Simulation summary

At the PET-OMat-S (machine-learned potential) level, Ba<sub>2</sub>CoAu (R3m) shows a formation energy from the elements of -0.1 eV/atom. At the r2SCAN level, Mg<sub>4</sub>Sn<sub>3</sub>GeP<sub>8</sub> (P1) shows a directionally averaged hole effective mass (harmonic mean) of 0.398 m_0.